First-principles data

[a collision-limit estimate on PBE0-D3(BJ)] gas-phase reaction Sc(nPr)3 → Sc(nPr)2 + nPr (remark: not checked against measurements): log10(k∞,max/s⁻¹) at 200 °C = -10.1, log10(k∞,max/s⁻¹) at 300 °C = -4.8, log10(k∞,max/s⁻¹) at 400 °C = -1.0
[one-shot HSE06 on r2SCAN+rVV10 orbitals and geometries] unsupported 6-cation-layer ZrO₂ (001) slab cleaved from the monoclinic P21/c phase, surface peroxide formed by adding 1 O to each face of the 27 Å² cell (remark: not checked against measurements; the k-mesh can miss a band edge): χ (bulk CBM, two-surface average) = 2.98 eV
[HSE06 on r2SCAN geometries] amorphous oxide of In and Zn in the atomic ratio 1:1, O atom (bonded to 3 In and 1 Zn; 3.05 Å from the defect) at an O vacancy (charge +2; the missing O was bonded to 2 In and 1 Zn; nearest metals In at 2.0 Å, In at 2.1 Å, Zn at 2.8 Å, Zn at 3.3 Å and Zn at 3.5 Å) (remark: such values missed their lab check; a learned potential made the glass; the sign means little, as η is near 1): electric quadrupole coupling constant C_Q of the O-17 nucleus = -2.32 MHz
[rev-vdW-DF2] reaction Mo((CH3)3CN)2(HN(CH3)2)N* → Mo((CH3)3CN)2N* + HN(CH3)2* on Mo/N-terminated β-Mo2N(001) (remark: the program warned about an electronic state): d(Mo–N) at the transition state for the bond being cleaved = 2.56 Å, magnitude of the imaginary vibrational wavenumber at the saddle point, slab kept rigid = 97 cm⁻¹, net Bader charge on the adsorbate in the activated complex = -1.44 e, E_ZPE(TS) − E_ZPE(IS) = -0.03 eV
[RPBE//rev-vdW-DF2] reaction Al(CH3CH(CH2)CH3)3* → Al(CH3CH(CH2)CH3)2* + CH3CH(CH2)CH3* on Al-terminated θ-CuAl2(001) precovered with 1.6 CH3CH(CH2)CH3 per nm², cell cross-section 1.83 nm^2 (remark: the layer rearranges into a lower form than its reference; an adsorbed state may be short-lived; it may split as it lands; counts from the reactant's rearranged layer; the top may be too high, as its layer is in a higher form than the reactant's; no saddle, as the path falls straight to the products; the reactant is unbound in this method, so this means little): peak energy of the proposed reaction pathway with respect to the adsorbed reactant = 0.42 eV
[r2SCAN+rVV10] TiN(111), with a full layer of O in the places of the next N, and H on one O in three, reaction O-H* + Hf(NMe2)4 → O-Hf(NMe2)3* + HNMe2 (Hf(NMe2)4 = tetrakis(dimethylamido)hafnium) at a full inhibitor layer of trimethoxy(propyl)silane (bound by Si(nPr)(OMe)3 + H* → SiC5H13O2* + CH4O; 1.8 per nm²), 1.62 nm² cell (remark: not checked against measurements; a surface atom is drawn up, over an unknown barrier; the separated products may be too high): reaction energy including product desorption, relative to the separated reactants = -0.28 eV
[r2SCAN+rVV10] a-SiO₂ with an OH site density of 4.1 sites/nm², HfCl4 adsorbed on a full inhibitor layer of pivalic acid (bound by tBuCOOH + OH* → C5H9O2* + H2O; 2.8 per nm²), simulation cell cross-section 1.45 nm² (remark: not checked against measurements; one patch of a glass that a learned potential made; the slab has a lower form): adsorption energy for molecular (undissociated) adsorption, negative if favourable = -1.11 eV
[HSE06] ZrCo₆Ge₆ [P6/mmm], at the r2SCAN equilibrium geometry: ρλ along the a axis at constant λ = 30.1 ×10⁻¹⁶ Ω m², resistivity–mean free path product for transport along c, constant-λ approximation = 7.88 ×10⁻¹⁶ Ω m², ρλ product (constant mean free path, from the direction-averaged conductivity) = 15.5 ×10⁻¹⁶ Ω m²
[harmonic transition-state theory on rev-vdW-DF2] reaction Ni(tmeda)Cl2* + Al(N(CH3)2)2* → Ni(tmeda)Cl* + Al(N(CH3)2)2Cl* on Al/Ni-terminated NiAl(110), tmeda: tetramethylethylenediamine (remark: this method missed its lab check on barriers; no saddle was found on the path): log₁₀(k_1/s⁻¹), forward step, per site with θ = 1 for each adsorbed reactant, T = 200 °C = 10.7, log₁₀(k_1/s⁻¹), forward step, per site with θ = 1 for each adsorbed reactant, T = 300 °C = 11.3, log₁₀(k_1/s⁻¹), forward step, per site with θ = 1 for each adsorbed reactant, T = 400 °C = 11.7, log10 of the backward rate constant in site⁻¹ s⁻¹ at 300 °C and unit coverages = -2.2
[r2SCAN + T-matrix and Boltzmann transport] gallium mononitride (GaN), Br_N center, charge state +2, free-carrier scattering neglected, defect concentration 1 × 10²⁰ cm⁻³ (remark: this method missed its lab check on dopants that give free carriers; the defect's scattering is probably a little low): in-plane (⊥ c) lattice thermal conductivity at 300 K = 98.8 W/m-K, lattice contribution to the thermal conductivity in the c direction at 300 K = 96.6 W/m-K
[r2SCAN] amorphous Ga-Zn oxide (Ga:Zn = 1:5), Zn atom (bonded to 4 O; 3.79 Å from the defect) at an O vacancy (charge 0; the missing O was bonded to 4 Zn; nearest metals Zn at 1.4 Å, Zn at 1.9 Å, Zn at 1.9 Å, Ga at 3.3 Å and Zn at 3.5 Å) (remark: not checked against measurements; a learned potential made the glass; with the core hole its sign may differ): Zn 1s BE shift (initial state only) vs. mean Zn BE of the defect-free film = -0.06 eV, ΔE_B(Zn 1s, initial state) with respect to the same site in the defect-free cell = -0.19 eV
[rev-vdW-DF2] HCOOH on Ir(111) (remark: this method missed its lab check on binding energies): Gibbs adsorption energy within the harmonic approximation at 200 °C and 10 Pa = 0.48 eV, Gibbs adsorption energy within the harmonic approximation at 300 °C and 10 Pa = 0.73 eV, Gibbs adsorption energy within the harmonic approximation at 400 °C and 10 Pa = 0.97 eV
[PBE0-D3(BJ)//ωB97X-D3(BJ)] gaseous GaH(NMe3), name: hydrido(trimethylamine)gallium (remark: not checked against measurements): IP_vert = 6.93 eV, AIE = 6.59 eV
[r2SCAN + a Boltzmann size-effect model] gold (Au), monocrystalline with (001) top facet, current flow in the plane of that facet and normal to [110], zero surface specularity (remark: not checked against measurements): square-wire resistivity at 295 K and 5 nm linewidth = 14.9 uOhm cm, square-wire resistivity at 295 K and 10 nm linewidth = 9.33 uOhm cm, square-wire resistivity at 295 K and 20 nm linewidth = 6.29 uOhm cm
[r2SCAN] In-Ga-Zn oxide (amorphous, 1:4:1 metal atomic ratio), In atom (with a share of the trapped electrons; neighbours O at 2.10, 2.13 and 2.59 Å; nearest metal In at 2.88 Å; 2.77 Å from the defect) at interstitial H (charge -1; as a hydroxyl; nearest metals Ga at 2.6 Å, In at 2.7 Å, In at 2.8 Å, In at 2.9 Å and Zn at 2.9 Å) (remark: such values missed their lab check, which had only other elements; a learned potential made the glass; metals trap two of the electrons, and in HSE06 such forms are almost never as stable as charge +1; includes a lasting rearrangement of the glass): ¹¹⁵In quadrupolar coupling constant C_Q = -496 MHz, quadrupolar asymmetry parameter η_Q = 0.89
[scalar-relativistic r2SCAN] Al–I pair (neutral atoms, isolated), lowest unrestricted SCF solution located: expectation value of S² at a separation of 1.2 Å = 0.00, expectation value of S² at a separation of 1.3 Å = 0.00, expectation value of S² at a separation of 1.4 Å = 0.00, expectation value of S² at a separation of 1.5 Å = 0.00, expectation value of S² at a separation of 1.6 Å = 0.00, expectation value of S² at a separation of 1.8 Å = 0.00
[HSE06] diamond cubic Si [Fd-3m], B on Si's site next to interstitial Cr, charge 0, spin 5/2, about C3v symmetry, nucleus: Si with 1 B at 2.07 Å and 3 Si at 2.39 Å, 4.31 Å from the atom with the most spin: spin-up minus spin-down electron count in the atom's Voronoi cell = 0.007 electrons, s contribution to the site's PAW-sphere spin magnetisation = 0.002 electrons, site-projected net spin of p character (PAW sphere) = -0.005 electrons, d-projected spin magnetization within the atom's PAW sphere = 0.004 electrons
[rev-vdW-DF2] the reaction SiH2OC(CH3)(CHC(CH3)(O))* → acac* + SiH2* on Co/Si-terminated CoSi(100), acac: acetylacetonate (remark: not checked against measurements): energy change of the surface reaction, each species adsorbed on its own = 0.63 eV
[r2SCAN] Ti2AlC [P63/mmc], slip by 1/3[11-20] on (0001), between atomic planes 2.28 Å apart: modulus of the Burgers vector for this slip = 3.055 Å
[harmonic transition-state theory on rev-vdW-DF2] decomposition of surface-bound CH₂NCH to surface-bound CH₂N and CH on silicon-terminated tetragonal WSi₂(112) (remark: this method missed its lab check on barriers; the surface itself rearranges; the barrier may be too low, as DFT didn't follow the whole path): log10 of the backward rate constant in site⁻¹ s⁻¹ at 300 °C and unit coverages = -5.5
[r2SCAN on HSE06 geometries] gallium monophosphide (GaP), V_P center, charge -2, spin 1/2, about C2 symmetry, nucleus: Ga with 3 P at 2.41 to 2.57 Å and 1 Ga at 2.84 Å, with the most spin, mean of 2 alike (remark: this charge is never the stable one; the isotropic part lacks core polarization; in a test radical the isotropic part was over 25% off the all-electron value): ⁶⁹Ga isotropic hyperfine coupling = 1384 MHz, Ga-69 dipolar hyperfine constant A_dip (A∥ = A_iso + 2A_dip) = 22.9 MHz
[rev-vdW-DF2] Ti(CH₃)Cl* → TiCl* + CH₃* on the Al-terminated γ-TiAl (110) surface (remark: this method puts whole depositions too far uphill): energy change of the surface reaction, each species adsorbed on its own = 0.74 eV
[r2SCAN+rVV10//rev-vdW-DF2] CHCCHCCCH on Ru(101̄1) (remark: the same calculation in rev-vdW-DF2 missed its lab check): formation energy with CH₄(g) and H₂(g) as reference states = 5.87 eV
[r2SCAN + a Boltzmann size-effect model] B2 PdAl [Pm3̄m], monocrystalline with (001) top facet, current flow in the plane of that facet and normal to [100], zero surface specularity (remark: not checked against measurements; its bulk resistivity comes from a calculation that missed its lab check): square-wire resistivity at 295 K and 5 nm linewidth = 24.7 uOhm cm, square-wire resistivity at 295 K and 10 nm linewidth = 16.8 uOhm cm, square-wire resistivity at 295 K and 20 nm linewidth = 12.3 uOhm cm
[HSE06] indium gallium zinc oxide (InGaZnO₄) [P2/m], Oᵢ–Hf_In complex, chemically ordered cations, lowest-energy relaxed structure in each charge state (remark: the supercell may bias an open shell's anisotropy; not checked against measurements): defect level E(+2/+1) − E_v, hydrostatic strain with ΔV/V₀ = -1.5% = 0.480 eV, defect level E(+2/+1) − E_v, hydrostatic strain with ΔV/V₀ = +1.5% = 0.658 eV, (+2/+1) charge transition level above the VBM at -2% biaxial strain in the (001) plane = 0.893 eV, thermodynamic transition level ε(+2/+1) relative to the valence band maximum, uniaxial stress along [100] giving -1% strain = 0.609 eV, thermodynamic transition level ε(+2/+1) relative to the valence band maximum, uniaxial stress along [100] giving +1% strain = 0.532 eV
[HSE06] polar orthorhombic (Pca21) HfO2 with Er on 12.5% of the cation sites and compensating vacancies on 3.12% of the O sites, stress-free, one quasi-random Hf28Er4O62 cell (remark: not checked against measurements): bulk modulus K (VRH) = 204 GPa, shear modulus G (VRH) = 94 GPa
[r2SCAN] one Al atom inserted into a silicon-rich a-SiN:H network containing 13% hydrogen, charge state +1, averaged over cells (remark: the glass is a bond-switching model): net spin moment at the start of migration = 0 μ_B, Al nearest-neighbor distance before migration = 1.57 Å, host strain energy at the start of the migration path = 5.83 eV
[HSE06 ΔSCF on r2SCAN+rVV10 geometries] clean MgO(100) surface, C atom (bonded to 3 H and C) of intact adsorbed EtOH, surface coverage 0.71 nm⁻² (remark: not checked against measurements): core-level C 1s binding-energy shift (relative to C bonded to 3 H and C in gaseous EtOH) = -0.78 eV
[optB88-vdW//rev-vdW-DF2] CHNH₂(a) → CNH₂(a) + H(a) on the Mo(110) facet (remark: not checked against measurements): energy change of the surface reaction, each species adsorbed on its own = -0.54 eV
[r2SCAN molecular dynamics] bare Cu(111), one impact of a neutral 25 eV Ar atom, incident along the normal, on a line that passes 0.71 Å from Cu at the top and 1.90 Å from Cu at the top, slab at 0 K, depths below the host's highest atom, negative above it (remark: one trajectory, not a mean): projectile–nearest-atom separation at 38 fs = 1.88 Å, projectile–nearest-atom separation at 52.6 fs = 2.00 Å, projectile–nearest-atom separation at 67.2 fs = 2.53 Å, projectile–nearest-atom separation at 80.5 fs = 3.03 Å, projectile–nearest-atom separation at 106.3 fs = 3.74 Å, projectile–nearest-atom separation at 119.2 fs = 4.20 Å
[harmonic transition-state theory on optB88-vdW//rev-vdW-DF2] the reaction Al(N(CH3)2)F* → AlF* + N(CH3)2* on Al/Ir-terminated IrAl(110) (remark: the same calculation in rev-vdW-DF2 missed its lab check on barriers): base-10 logarithm of the forward reaction rate constant in s⁻¹ at 200 °C = 3.7, base-10 logarithm of the forward reaction rate constant in s⁻¹ at 300 °C = 5.2, base-10 logarithm of the forward reaction rate constant in s⁻¹ at 400 °C = 6.3, log10 of the backward rate constant in site⁻¹ s⁻¹ at 300 °C and unit coverages = 10.2
[r2SCAN] additional zinc atom in the amorphous Si₄O₅N₂ matrix, charge state 0, averaged over cells (remark: a learned potential made the glass): atoms-in-molecules charge of Zn in the pre-migration state = 0.43 e, net spin moment at the start of migration = 0 μ_B, Zn nearest-neighbor distance before migration = 2.61 Å, host strain energy at the start of the migration path = 1.50 eV